{"compound": "Fe2Co2Pd3Ni", "space_group": "P2/m", "method": "PBEsol", "density of states within about 0.4 eV of the Fermi energy [states/eV per atom]": 0.932, "degree of spin polarisation around EF [%]": -66.30, "maximum local spin moment [μ_B]": 2.918}
{"compound": "Cu3AgPt", "space_group": "I4mm, no. 107", "system": "neutral antisite Ag on the Pt sublattice, 25-atom host supercell", "method": "HSE06", "remark": "doubtful", "density of states within about 0.4 eV of the Fermi energy [states/eV per atom]": 0.277}
{"compound": "InAu2PdCo", "space_group": "P3m1, no. 156", "system": "Mg-for-In substitution, on 1 of 6 sublattice sites", "method": "r2SCAN+rVV10", "density of states within about 0.4 eV of the Fermi energy [states/eV per atom]": 0.457, "M_tot per cell [μ_B]": 0.040, "maximum local spin moment [μ_B]": 2.142}
{"compound": "La2Pd3AlSi4", "space_group": "P-4m2", "system": "neutral La-on-Pd antisite (5-fold site), 30-atom cell", "method": "MN15-L", "density of states within about 0.4 eV of the Fermi energy [states/eV per atom]": 0.387}
{"compound": "PtMgSi", "space_group": "Pnma, no. 62", "system": "Sb-for-Si substitution, on 1 of 16 sublattice sites", "method": "r2SCAN+D3(BJ)+SOC", "density of states within about 0.4 eV of the Fermi energy [states/eV per atom]": 0.283}
{"compound": "BiCu4Au8", "space_group": "C2/m, no. 12", "method": "PBEsol", "density of states within about 0.4 eV of the Fermi energy [states/eV per atom]": 0.365}
{"compound": "PtCo5MoTa", "space_group": "Amm2, no. 38", "system": "Zr-for-Ta substitution, Zr doping level: 16.7%", "method": "r2SCAN", "density of states within about 0.4 eV of the Fermi energy [states/eV per atom]": 0.670, "degree of spin polarisation around EF [%]": -11.07, "M_tot per cell [μ_B]": 21.09, "maximum local spin moment [μ_B]": 1.096}
{"compound": "Zr4P3O", "space_group": "Cmmm, no. 65", "method": "PBEsol", "density of states within about 0.4 eV of the Fermi energy [states/eV per atom]": 0.502}
{"compound": "Ag2GeSbS4", "space_group": "Pmn21", "system": "Se substituting for S (site 2 of 3), 1 in 16", "method": "SOGGA", "remark": "doubtful: the cells may differ in a second way, such as a distortion that only some of them made, so their differences needn't come from the stated change", "density of states within about 0.4 eV of the Fermi energy [states/eV per atom]": 0.140}
{"compound": "Zn2Cu7Ca3", "space_group": "C2/m, no. 12", "system": "neutral Cu-site vacancy (7-fold site), 36-atom host supercell", "method": "PBEsol", "density of states within about 0.4 eV of the Fermi energy [states/eV per atom]": 0.461}
{"compound": "C15 Os2Th", "system": "neutral Os-site vacancy, 24-atom host supercell", "method": "mBEEF", "density of states within about 0.4 eV of the Fermi energy [states/eV per atom]": 0.959}
{"compound": "SnCo2Fe4Si", "space_group": "P-4m2, no. 115", "method": "r2SCAN", "density of states within about 0.4 eV of the Fermi energy [states/eV per atom]": 0.625, "degree of spin polarisation around EF [%]": -38.96, "maximum local spin moment [μ_B]": 2.955}